Calculated properties

With r2SCAN+rVV10 with HSE06 band edges, we obtain for monoclinic Lu2SiO5(11-1) covered by tetragonal Nb5Si3(110) (remark: this method failed a lab check: a barrier's change between two metals on one substrate) an n-type barrier height of 1.55 eV and a p-type barrier height of 4.97 eV.
Calculations on the KTaO3/NaSbO3 interface, strained to Ba0.5Pb0.5Ti0.25Ge0.75O3 (001) with a dielectric-dependent hybrid + spin-orbit coupling (remark: this method failed a lab check: barrier for electrons) yield a conduction band offset ΔEc (positive if lower in KTaO3) of -1.030 eV.
Calculations on tetragonal La2O2Te(103) with a cubic TiC(100) overlayer with r2SCAN+rVV10 yield a minimum atom–atom distance between film and substrate of 2.00 Å and a dipole potential step across the interface of 0.84 eV.
Calculations on Fm-3m Ni(100) on I4/mmm Sr3Ti2O7(001) with r2SCAN+rVV10 with HSE06 band edges (remark: this method failed a lab check: a barrier's change between two metals on one substrate) yield an n-type barrier height of 0.58 eV and a p-type barrier height of 2.87 eV.
With r2SCAN with HSE06 band edges, we obtain for crystalline NbW deposited on a-ZrO2, with 4.5 interfacial O atoms per nm² (remark: a learned potential made the glass; doubtful) a p-type barrier height of 3.815 eV.
With r2SCAN+rVV10 with HSE06 band edges, we obtain for I-42d AgInSe2(110) on P-4m2 AlInAs2(112) [zincblende (110)], fit 2 (remark: not checked against measurements) a valence band offset ΔEv (positive if lower in AlInAs2) of -0.40 eV and a conduction band offset ΔEc (positive if lower in AlInAs2) of -0.92 eV.
With r2SCAN+rVV10, we obtain for hexagonal MoN(10-10) with an orthorhombic CaZrO3(010) overlayer (remark: it rests on a soft mode; an idealized interface; this method failed its lab check) a relaxed-ion interfacial 1/C of 1.4 m²/F and a relaxed-ion EOT penalty of 0.5 Å.
Calculations on a Pt5Ga3/AlN(10-10) Schottky contact with DFT (r2SCAN) yield a specific interface energy γi of 1.88 J/m².
With DFT (r2SCAN), we obtain for largely disordered TlW deposited on a-HfO2, with 2 interfacial O atoms per nm² (remark: a learned potential made the glass) a metal work function after separation from the dielectric of 4.433 eV and a work of separation W_sep without relaxation of 1.957 J/m².
With r2SCAN+rVV10, we obtain for Pm-3m RuAl(110) on R3m GeTe(11-20) (remark: this method failed a lab check: work of separation) a work of separation of 2.57 J/m².
With r2SCAN+rVV10 with HSE06 band edges, we obtain for cubic LaAlO3(110) covered by hexagonal Zn(0001) (remark: this method failed a lab check: a barrier's change between two metals on one substrate) an n-type barrier height of 0.89 eV and a p-type barrier height of 3.98 eV.
With r2SCAN+rVV10, we obtain for Pbcn W2C(010) on P3221 SiO2(10-10) a minimum atom–atom distance between film and substrate of 1.82 Å.
With r2SCAN with HSE06 band edges, we obtain for a TiCr2/β-Ga2O3(001) Schottky contact (remark: this method failed its lab check) an n-type barrier height of 0.06 eV and a p-type barrier height of 4.12 eV.
Calculations on P-4m2 AlInAs2(112) [zincblende (110)] on I-42d CdGeAs2(110), fit 3 with r2SCAN+rVV10 with HSE06 band edges (remark: not checked against measurements) yield a valence band offset ΔEv (positive if lower in CdGeAs2) of -0.24 eV and a conduction band offset ΔEc (positive if lower in CdGeAs2) of 0.71 eV.
With r2SCAN+rVV10, we obtain for the TeO2(101) (paratellurite structure)/Au(111) interface (remark: this method failed a lab check: a work of adhesion's change between two substrates) a work of separation of 0.54 J/m², an interfacial work of adhesion (bounded above by 2γ of the metal) of 0.54 J/m² and a Young's contact angle of 124 deg.
Calculations on orthorhombic ScAlN2(100) [wurtzite (11-20)] with a tetragonal Ti3Ge(101) overlayer with r2SCAN+rVV10 yield a minimum atom–atom distance between film and substrate of 1.91 Å and a dipole potential step across the interface of -0.19 eV.
Calculations on the In0.5Al0.375Ga0.125As/AlAsSb (Sb fraction 0.875) interface, strained to InAs0.625P0.375 (001) with HSE06 + spin-orbit coupling yield a conduction band offset ΔEc (positive if lower in In0.5Al0.375Ga0.125As) of 0.771 eV, a valence band offset ΔEv (positive if lower in AlAs0.125Sb0.875) of -0.342 eV, a computed band gap Eg of In0.5Al0.375Ga0.125As of 0.951 eV and a computed band gap Eg of AlAs0.125Sb0.875 of 1.380 eV.
With a dielectric-dependent hybrid + spin-orbit coupling, we obtain for the β-(In0.25Ga0.75)2O3/β-(In0.125Ga0.875)2O3 interface, strained to β-Al0.25In0.5Ga1.25O3 (010) a conduction band offset ΔEc (positive if lower in β-(In0.25Ga0.75)2O3) of 0.193 eV, a computed band gap Eg of β-(In0.25Ga0.75)2O3 of 4.416 eV and a computed band gap Eg of β-(In0.125Ga0.875)2O3 of 4.652 eV.
Calculations on rhombohedral CuGaO2(01-12) with a cubic C(111) overlayer with r2SCAN+rVV10 yield a minimum atom–atom distance between film and substrate of 1.42 Å.
Calculations on the cubic MgSe(100)/tetragonal Ga2AsP(001) [zincblende (100)] heterointerface with r2SCAN+rVV10 with HSE06 band edges yield a valence band offset ΔEv (positive if lower in Ga2AsP) of -1.16 eV and a conduction band offset ΔEc (positive if lower in Ga2AsP) of -0.38 eV.
With r2SCAN+rVV10 with HSE06 band edges, we obtain for cubic Ca3SnO(110) covered by hexagonal Zr5Al3C(10-10) (remark: this method failed a lab check: a barrier's change between two metals on one substrate) an n-type barrier height of 0.34 eV and a p-type barrier height of -0.09 eV.
Calculations on an AgZn/Si(111) Schottky contact with r2SCAN with HSE06 band edges (remark: this method failed its lab check) yield an n-type barrier height of 0.73 eV and a p-type barrier height of 0.39 eV.
In the lab, the interface of Ge with AlAs shows a valence band offset of 0.95 eV (in size, photoemission). With hybrid DFT (HSE06), we obtain for the cubic Ge(110)/cubic AlAs(110) heterointerface a valence band offset ΔEv (positive if lower in AlAs) of 1.20 eV.
Calculations on hexagonal GaN(0001)A covered by hexagonal Co(0001) with r2SCAN+rVV10 with HSE06 band edges (remark: this method failed a lab check: a barrier's change between two metals on one substrate) yield an n-type barrier height of 1.42 eV and a p-type barrier height of 1.78 eV.
Calculations on Ti in place of Mo at the interface of MoSi2(110) on Si(001) (1.12×10¹⁴ per cm²) with DFT (r2SCAN) (remark: another sort of site lies lower; an idealized interface; this method failed its lab check) yield an energy of segregation to the interface from within MoSi2 of -0.38 eV and an n-type SBH modulation by the interfacial dopant, relative to the undoped contact of -0.04 eV.
Calculations on a Ni2Si/N-terminated diamond(111) Schottky contact with r2SCAN with HSE06 band edges (remark: this method failed its lab check) yield an n-type barrier height of 0.87 eV and a p-type barrier height of 4.43 eV.
With r2SCAN+rVV10, we obtain for Cr(110) on YAlO3(100) (orthorhombic perovskite structure) an interfacial distance of 1.62 Å.
Calculations on the tetragonal Zn3P2(101)/trigonal La2O3(0001) heterointerface with r2SCAN+rVV10 with HSE06 band edges yield a valence band offset ΔEv (positive if lower in La2O3) of 3.07 eV and a conduction band offset ΔEc (positive if lower in La2O3) of -1.04 eV.
Calculations on Sb in place of Si at the interface of SiO2 on 4H-SiC(0001) (1.74×10¹⁴ per cm²) with hybrid DFT (HSE06) (remark: energies inside the oxide are probably several eV too high; an idealized interface; this method failed its lab check) yield a ΔE(X_Si, 4H-SiC bulk) vs. main interface site of 0.96 eV, a relative energy of the substitutional impurity on the Si site in the 1st atomic layer of 4H-SiC (main interface site = 0) of 0.00 eV and a relative energy (Si site in bulk-like SiO2 vs. main interface site) of 2.59 eV.
With HSE06 + spin-orbit coupling, we obtain for Hg0.125Zn0.875Te/Zn0.1875Cd0.8125S0.4375Te0.5625 on GaSb(001) a conduction band offset ΔEc (positive if lower in Hg0.125Zn0.875Te) of -0.635 eV, a valence band offset ΔEv (positive if lower in Zn0.1875Cd0.8125S0.4375Te0.5625) of 0.377 eV, a computed band gap Eg of Hg0.125Zn0.875Te of 1.595 eV and a computed band gap Eg of Zn0.1875Cd0.8125S0.4375Te0.5625 of 1.337 eV.
With r2SCAN+rVV10, we obtain for Fm-3m NdSe(100) on P-4m2 InGaAs2(001) [zincblende (100)] a minimum atom–atom distance between film and substrate of 2.82 Å and a dipole potential step across the interface of -1.17 eV.
With r2SCAN+rVV10, we obtain for Imma Zn2SnO4(001) [spinel (100)] on I-42d CuAlTe2(001) a minimum atom–atom distance between film and substrate of 1.80 Å and a dipole potential step across the interface of -1.83 eV.